DFT results

HfZrSiGeO8 in I-4m2, neutral O vacancy (next to 1 Ge), 36-atom cell by PBE => calculated largest spacing between adjacent energy levels near the Fermi level 3.404 eV, calculated gap between the highest occupied and lowest unoccupied levels 3.404 eV